Simulation summary

Task: estimate the r²SCAN result for LaThGe2 (space group Cmcm, no. 63).
Answer: average energy of a set of vacancies 2.22 eV

Q: What does r²SCAN give for Ti3Mo2Tc2 (space group I4/mmm, no. 139)?
A: The average energy of a set of vacancies is 2.51 eV.

Task: estimate the r²SCAN result for Ti2V2Mn3Co (space group R-3m, no. 166).
Answer: average energy of a set of vacancies 1.96 eV

Q: What does r²SCAN give for Zr4CuAl7 (space group P-3m1, no. 164)?
A: The average energy of a set of vacancies is 1.98 eV.

Q: What does r²SCAN give for Mn6AlSi (space group P4/mmm, no. 123)?
A: The average energy of a set of vacancies is 1.68 eV.

Q: What does r²SCAN give for Y3AmGe3 (space group R3c, no. 161)?
A: The average energy of a set of vacancies is 1.99 eV.

Q: What does r²SCAN give for ReGe2 (space group I4/mmm)?
A: The average energy of a set of vacancies is -2.20 eV.

Q: What does r²SCAN give for Nb6CoGa3 (space group Amm2, no. 38)?
A: The average energy of a set of vacancies is 2.35 eV.